{"compound": "Mn2CoGe", "space_group": "F-43m, #216", "method": "hybrid DFT (HSE06)", "calculated bandgap [eV]": 0.00}
{"compound": "AgAlSnSe4", "space_group": "I-4", "method": "HSE03", "calculated bandgap [eV]": 1.98, "measured": "AgAlSnSe4 (tetragonal): band gap = 1.85 eV"}
{"compound": "PtFe2Ni5", "space_group": "Cmmm", "method": "r²SCAN-L", "calculated bandgap [eV]": 0.00}
{"compound": "Bi2RuFeO6", "space_group": "P4/mmm, #123", "method": "PBEsol+SOC", "calculated bandgap [eV]": 0.00}
{"compound": "FeGaI6", "space_group": "Cm, #8", "system": "pressure: 2 GPa", "method": "r²SCAN+D3(BJ)", "calculated bandgap [eV]": 0.57}
{"compound": "BaCaTi2O6", "space_group": "Amm2, #38", "system": "+3% (010) biaxial strain, out-of-plane dimension fixed", "method": "DFT (r2SCAN)", "calculated bandgap [eV]": 2.65}
{"compound": "WAsS5", "space_group": "C2/c, #15", "system": "at the lattice parameters of WPS5", "method": "DFT (r2SCAN)", "calculated bandgap [eV]": 0.00}
{"compound": "Cu5InF8", "space_group": "C2/m, #12", "method": "DFT-LDA", "calculated bandgap [eV]": 0.35}
{"compound": "Gd2B3C2", "space_group": "Cmmm, #65", "system": "uniaxially strained by +1.5% along [001], zero transverse strain", "method": "DFT (r2SCAN)", "calculated bandgap [eV]": 0.00}
{"compound": "BeHg4Se3S2", "space_group": "Imm2, #44", "system": "pressure: 4 GPa", "method": "SG4", "calculated bandgap [eV]": 0.00}
{"compound": "Zr3S2Se4", "space_group": "P3m1", "method": "r²SCAN+D3(BJ)", "calculated bandgap [eV]": 0.65}
{"compound": "ZnAg2Mn2O6", "space_group": "R-3, #148", "method": "HSE12s", "calculated bandgap [eV]": 2.55}